DFT results

Within rev-vdW-DF2, an ordered monolayer of the amine C8H19N (R-NH2 → RNH2*, R = octyl) on bare tetragonal SrTiO3(001), TiO2-ended (coverage 4.95 molecules nm⁻², 3 per surface cell) (remark: this kind of calculation missed its lab check; such changes were mostly too negative) is found to have a work function shift ΔΦ on coating (vacuum-level step, excluding band bending) of -2.88 eV.